## ThBeN2 (space group I-42d)
r2SCAN+rVV10 results
net spin moment: 0.00 Bohr magnetons per atom

## KZnP (space group P-6m2)
HSE06 hybrid DFT results
computed E_gap: 1.65 eV

## PtRb2Te2 (space group Immm), temperature: 300, bands: hse06, carriers: holes, doping: 19
phonons at Γ and the response to a field (r2SCAN+rVV10) results
low-frequency dielectric constant used as input to AMSET: 8.9
ħω_po: 12 meV

## AuSr2O3 (space group C2/m)
r2SCAN meta-GGA results
V/N: 16.2 Å³/atom

## Os2Y3Ge3 (space group Cmcm)
DFT (PBE) results
spin polarization P of the electric current (P < 0 for minority spin): 0.0 %

## NiSi3P4 (space group I-42m)
r2SCAN meta-GGA results
isotopically pure average lattice thermal conductivity at 300 K (r2SCAN, BTE): 48.23 W/mK
four-phonon contribution to the total scattering rate of heat-carrying phonons at 300 K (BTE, r2SCAN): 5 %

## L10 ZnPt (space group P4/mmm)
r2SCAN+rVV10 results
flat-surface absorptance averaged over the solar spectrum: 34 %

## double perovskite NbCoSr2O6 (space group Fm-3m)
r2SCAN+U results
density: 5.99 g cm⁻³
E_hull (compound itself excluded from the hull): -22 meV atom⁻¹